First-principles data

threefold-coordinated N with a dangling bond (bonded to three Ga) near Si3N4/GaN interfaces on polar GaN faces, 0.8 Å into the GaN from interface 2, the N face, (000-1), of GaN against Si3N4, total charge +1, reaction: N-H + H on an anion → bare N + H2 by HSE (remark: one path at one site in one model; a lower spin state wasn't relaxed; not checked against measurements) → ΔE of the initial state vs. lone neutral DB, free H2 and one hole at E_VBM(GaN) -5.93 eV
near-interface N dangling bond back-bonded to three Ga atoms in Al2O3/GaN(0001), 1.0 Å into the GaN from interface 2, the N face, (000-1), of GaN against Al2O3, total charge +1, reaction: among the atoms of N-H + H on an anion, a step that breaks N-H, O-H, Al-O, Al-O and Al-O and forms N-H, O-Al and O-H by HISS (remark: one path at one site in one model; the reactants have a lower arrangement; not checked against measurements) → ΔE of the initial state vs. lone neutral DB, free H2 and one hole at E_VBM(GaN) -3.85 eV
unsaturated bond on a Ga atom bonded to three N atoms, close to the interface of SiO2 on the polar faces of GaN, 0.7 Å into the GaN from interface 1, the Ga face, (0001), of GaN against SiO2, total charge +1, reaction: Ga-H + H on an anion → bare Ga + H2 by HSE (remark: one path at one site in one model; an end point may not be fully relaxed; not checked against measurements) → ΔE of the initial state vs. lone neutral DB, free H2 and one hole at E_VBM(GaN) -3.54 eV, transition state energy (ETS) with respect to the isolated neutral DB, gaseous H2 and a hole at the GaN valence band edge -3.00 eV